{"compound": "orthorhombic niobium vanadium tin oxide NbVSn2O8", "space_group": "Immm", "method": "DFT-LDA", "remark": "doubtful: the cell and its end members may not have kept one structure", "energy of mixing ΔE_mix (reference states: VSn3O8 and Nb3VO8, both in space group Immm) [meV/atom]": -0.135}